Simulation summary

Crystal; Space group; Functional; Result
CoPd7B4; Amm2; PBEsol; "density 10.51 g/cm³; mean distance to the nearest neighbour 2.184 Å; lattice constant a 7.531 Å; lattice constant b 4.713 Å; lattice constant c 7.542 Å; mean distance from the Pd site to its 15 nearest neighbours 2.689 Å"
orthorhombic SrAuSi2; Cmcm; r2SCAN; "density 6.692 g/cm³; mean distance to the nearest neighbour 2.689 Å; lattice constant a 4.518 Å; lattice constant b 17.91 Å; lattice constant c 4.180 Å; mean distance from the Au site to its 5 nearest neighbours 2.552 Å"